With DFT (PBEsol), we obtain for the (101) surface of Hf3Ru2Pd (space group P4/mmm) (12.1 Å film) a work function of 3.77 eV.

With r2SCAN+D3(BJ)-ATM+SOC, we obtain for Nb₅B₂P (space group Fmmm, No. 69) a density of states within about 0.4 eV of the Fermi level of 0.261 states/eV per atom.

Calculations on Ti₄TaC₅ (space group I4/m, No. 87) with DFT-LDA (remark: doubtful: it includes the strain energy of another functional's geometry) yield an energy of formation of -0.98 eV/atom.

Calculations on SnAg₂Te₃ (space group Cc, No. 9) with MACE-MPA-0 (machine-learned potential) yield an energy of formation of -0.17 eV/atom.

Calculations on the (001) surface plane of MoTi₂C₃ (space group Pnma, No. 62) (9.1 Å thin film) with HSEsol (remark: doubtful: it includes the strain energy of another functional's geometry) yield a surface energy of 3.73 J/m2.

With PET-OMat-S (machine-learned potential), we obtain for Cu₂MgSiSe₃Te (space group Cm, No. 8) a lowest optical phonon at the zone centre (negative if imaginary) of 49.05 cm⁻¹.

With HSE06 hybrid DFT, we obtain for Pb substituting for Sn in alpha-Sn (space group Fd-3m) (1 in 32) a density of states within about 0.4 eV of the Fermi level of 0.043 states/eV per atom.

With r2SCAN+D3(BJ)-ATM, we obtain for Ti substituting for Nb (Ti_Nb) (site 3 of 5) in Nb₂AsP (space group C2, No. 5) (substitution level 1/16) (remark: doubtful) a substitution energy of 0.04 eV.